Calculated properties

Task: estimate the MACE-MPA-0 (machine-learned potential) result for Ti2MnIn (1 1 0) [P4/mmm] (8.5 Å film).
Answer: surface formation energy 1.62 J m-2

Q: What does HSE06 give for Mg2YCu2Ge2 (11-20) [R-3m] (6.3 Å film) (remark: doubtful: it includes the strain energy of another functional's geometry)?
A: The surface formation energy is 1.14 J m-2.

Task: estimate the PBEsol result for ordered RhZn2Ge0.5Si0.5 (11-20) [P-6m2] (6.1 Å film) (remark: doubtful: the cells may differ in a second way, such as a distortion that only some of them made, so their differences needn't come from the stated change).
Answer: surface formation energy 1.46 J m-2

Task: estimate the r²SCAN result for the (100) surface of Ti3GaC [P4/mbm] (11.6 Å film).
Answer: surface formation energy 2.36 J m-2

Task: estimate the MACE-MPA-0 (machine-learned potential) result for Ti6Ru5Ir (0 0 1) [Immm] (12.9 Å film).
Answer: surface formation energy 2.28 J m-2

Task: estimate the TM result for FeCo5 (1 1 0) [P4/mmm] (6.9 Å film) (remark: doubtful: it includes the strain energy of another functional's geometry).
Answer: surface formation energy 3.02 J m-2

Q: What does PBEsol give for Mg2NiO3 (11-20) [P-3m1] (7.5 Å film)?
A: The surface formation energy is 2.12 J m-2.

Task: estimate the r²SCAN result for BaAl2Te4 (1 0 0) [P4/nbm] (4.2 Å film).
Answer: surface formation energy 0.23 J m-2

Task: estimate the LDA result for Cu3In2 (0001) [P-3m1] (10.8 Å film) (remark: doubtful: it includes the strain energy of another functional's geometry).
Answer: surface formation energy 1.13 J m-2

Task: estimate the LDA result for the (001) surface of ZrCoGe [Pnma] (3.6 Å film) (remark: doubtful: it includes the strain energy of another functional's geometry).
Answer: surface formation energy 2.48 J m-2

Q: What does PBEsol give for the (110) surface of MgZr4Zn [P4/mmm] (4.4 Å film)?
A: The surface formation energy is 1.55 J m-2.

Task: estimate the HSE06 result for the (101) surface of Rb2Hg2SnI4 [I4/mmm] (18.8 Å film).
Answer: surface formation energy 0.06 J m-2

Task: estimate the vdW-DF result for Au5Cu4Ge (1 0 1) [P4/mmm] (9.2 Å film) (remark: doubtful: it includes the strain energy of another functional's geometry).
Answer: surface formation energy 1.20 J m-2

Task: estimate the HSE06 result for the (010) surface of PtAg3 [C2/m] (5.7 Å film) (remark: doubtful: it includes the strain energy of another functional's geometry).
Answer: surface formation energy 1.12 J m-2

Q: What does PET-MAD-S 1.6 (machine-learned potential) give for Mg2GaGe (0 1 0) [P2_1/m] (7.9 Å film)?
A: The surface formation energy is 0.81 J m-2.

Q: What does HSE06 give for ZrAgAl (1 0 0) [Cmcm] (9.3 Å film) (remark: doubtful: it includes the strain energy of another functional's geometry)?
A: The surface formation energy is 1.61 J m-2.

Task: estimate the PBEsol result for NbFeGe (0 1 0) [Pnma] (5.7 Å film).
Answer: surface formation energy 2.57 J m-2

Q: What does r2SCAN+SOC give for PtB (11-20) [P-3m1] (4.6 Å film) (remark: doubtful: it includes the strain energy of another functional's geometry)?
A: The surface formation energy is 1.89 J m-2.

Task: estimate the r2SCAN+D3(BJ) result for ordered In0.25Al0.75P0.25As0.75 (11-20) [P3m1] (10.1 Å film) (remark: doubtful: it includes the strain energy of another functional's geometry).
Answer: surface formation energy 0.81 J m-2

Q: What does HSE06 give for ZrTi2In5 (1 0 0) [I4/mmm] (4.3 Å film) (remark: doubtful: it includes the strain energy of another functional's geometry)?
A: The surface formation energy is 1.31 J m-2.

Q: What does BEEF-vdW give for TiTaMoIr (1 1 0) [F-43m] (4.4 Å film) (remark: doubtful: it includes the strain energy of another functional's geometry)?
A: The surface formation energy is 2.58 J m-2.

Q: What does r2SCAN+D3(BJ) give for V4SiSb2 (1 0 1) [I4/mcm] (10.5 Å film) (remark: doubtful: it includes the strain energy of another functional's geometry)?
A: The surface formation energy is 2.04 J m-2.

Task: estimate the OFR2 result for ordered Ta0.5Nb0.5Co (0 1 0) [P2_1/m] (5.9 Å film) (remark: doubtful: it includes the strain energy of another functional's geometry).
Answer: surface formation energy 2.79 J m-2

Task: estimate the PBEsol result for GaB4As5 (1 0 0) [Imm2] (6.9 Å film).
Answer: surface formation energy 1.18 J m-2